Computed values

r2SCAN+D3(BJ) run on Ag2SnS2Se(100) (Cmc2_1), 6.1 Å film finished: CBM depth below vacuum = 4.17 eV